Computed values

According to r2SCAN, the (11-20) surface plane of Ba₂Pd₆GaAl (R-3) (13.3 Å thick film) has a near-Fermi-level density of states (DOS, window half-width ≈ 0.2 eV) of 0.394 states/eV per atom. According to PBEsol, the (110) surface plane of Pd₂AuZn (Fm-3m) (4.4 Å thick film) has a near-Fermi-level density of states (DOS, window half-width ≈ 0.2 eV) of 0.338 states/eV per atom. According to WC, the (110) surface plane of FeNi₂ (I4/mmm) (3.5 Å thick film) has a near-Fermi-level density of states (DOS, window half-width ≈ 0.2 eV) of 1.096 states/eV per atom, a spin polarization near EF of -65.02 % and a largest single-site spin moment (m_max) of 3.055 μ_B. According to PBEsol, Fe₅Co₂Pt₂Ni (P4mm) has a near-Fermi-level density of states (DOS, window half-width ≈ 0.2 eV) of 0.814 states/eV per atom, a spin polarization near EF of -56.02 %, an isotropic shear modulus μ (Hill approximation) of 97.38 GPa, an E_Hill of 254.6 GPa, a single-crystal elastic constant C11 of 358.2 GPa and a single-crystal elastic constant C12 of 111.7 GPa.